Simulation summary

hydroxylated monoclinic HfO2(001) surface (7.6 bridging OH/nm²), surface Hf atom (bonded to 6 O, and to S of the adsorbate; 1.1 Å below the adsorbate-free surface's top heavy atom) beside intact adsorbed EtSH, coverage = 0.95/nm2 by r2SCAN on r2SCAN+rVV10 geometries -> Bader charge of Hf (ground state) 2.60 e, Bader charge of Hf (with the core hole, counting its charge) 2.73 e